DFT results

DFT-HSE06 predicts that O12 P4 Sr1 Tl2 (space group I-4, No. 82) has a theoretical smallest direct gap of 5.96 eV.

r2SCAN+rVV10 gives Ag1 B2 Li1 O4 (space group P1, No. 1) a theoretical smallest direct gap of 2.10 eV.

DFT-HSE06 predicts that Cs2 Ge4 Mg1 (space group Fddd, No. 70) has a theoretical smallest direct gap of 2.08 eV.

r2SCAN+U gives Mn3 O4 Zn1 (space group P-1, No. 2) a theoretical smallest direct gap of 0.93 eV.

DFT-HSE06 gives F6 Hf1 Pb1 (space group Fm-3m, No. 225) a theoretical smallest direct gap of 7.08 eV.

DFT-HSE06 gives K3 La3 S4 Te2 (space group P-3m1, No. 164) a theoretical smallest direct gap of 2.36 eV.

DFT-r2SCAN gives Mg1 O4 Tc1 Zn1 (space group Imm2, No. 44) a theoretical smallest direct gap of 1.68 eV.

DFT-HSE06 gives Ac1 Br6 I1 Sn2 (space group P2₁/m, No. 11) a theoretical smallest direct gap of 3.27 eV.

DFT-HSE06 predicts that rhabdophane-type lanthanum phosphate has a theoretical smallest direct gap of 7.04 eV. As measured, LaPO4 (P21/c) has a band gap of 8.7 eV.

DFT-HSE06 gives LiHS·H₂O (space group Pmn2₁, No. 31) a theoretical smallest direct gap of 5.32 eV.

DFT-HSE06 predicts that Ag2 Au1 S3 Sb1 (space group Cc, No. 9) has a theoretical smallest direct gap of 2.26 eV.

DFT-HSE06 predicts that LiAuF₄ (lithium tetrafluoroaurate) (space group P2₁/c, No. 14) has a theoretical smallest direct gap of 4.40 eV.

DFT-HSE06 gives Ba3 O6 Tm2 (space group Cmcm, No. 63) (remark: 4f levels left out) a theoretical smallest direct gap of 3.91 eV.

DFT-r2SCAN gives Mg1 O4 Sr1 Ti1 (space group Pnma, No. 62) a theoretical smallest direct gap of 2.54 eV.

DFT-HSE06 predicts that Cs2Te3 (space group Cmc21) has a theoretical smallest direct gap of 1.27 eV.

DFT-HSE06 gives In4 P2 S3 (space group Imm2, No. 44) a theoretical smallest direct gap of 1.73 eV.

HSEsol predicts that tetragonal BaZn₂As₂ has a theoretical smallest direct gap of 0.62 eV and a mass density of 6.20 g cm⁻³.

r2SCAN+rVV10 gives CmHBr2 (space group P63/mmc) a theoretical smallest direct gap of 3.26 eV.

DFT-PBE gives Cs1 Se1 Tl1 (space group Pnma, No. 62) a theoretical smallest direct gap of 1.71 eV.

r2SCAN+D4 predicts that SbCl4F (space group I-4) has a theoretical smallest direct gap of 1.95 eV.

r2SCAN+rVV10 gives Au1 I3 K1 (space group P2₁/c, No. 14) a theoretical smallest direct gap of 0.74 eV.

DFT-HSE06 gives Ag1 Bi1 K2 (space group Cmcm, No. 63) a theoretical smallest direct gap of 1.56 eV.

DFT-HSE06 gives KSbF₆ (potassium hexafluoroantimonate) (space group Fm-3m, No. 225) a theoretical smallest direct gap of 8.01 eV.

DFT-HSE06 predicts that K2 Pt1 Se2 (space group Immm, No. 71) has a theoretical smallest direct gap of 2.63 eV.

r2SCAN+U predicts that Co1 H1 Mn1 O4 (space group Pc, No. 7) has a theoretical smallest direct gap of 1.53 eV.

DFT-HSE06 predicts that Nd1 P1 S4 (space group I4₁/acd, No. 142) (remark: 4f levels left out) has a theoretical smallest direct gap of 3.32 eV.

DFT-HSE06 gives B1 H1 S1 (space group Cc, No. 9) a theoretical smallest direct gap of 4.56 eV.

DFT-HSE06 predicts that Ir1 K1 Pt2 S6 (space group C2/m, No. 12) has a theoretical smallest direct gap of 2.34 eV.

r2SCAN+rVV10 predicts that Mo1 O8 V2 (space group P1, No. 1) (ISPIN = 1) has a theoretical smallest direct gap of 2.69 eV.

DFT-HSE06 gives Rb₂O (rubidium oxide) (space group Pnma, No. 62) a theoretical smallest direct gap of 3.39 eV.

r2SCAN+U predicts that F6 Fe1 Na1 (space group R-3, No. 148) has a theoretical smallest direct gap of 2.80 eV.

DFT-HSE06 gives H4 K2 O6 Os1 (space group I4/mmm, No. 139) a theoretical smallest direct gap of 1.73 eV.